{"formula": "Cd7S5Te2", "sg": "R3m", "xc": "HSE06", "formation energy [eV per atom]": -0.69}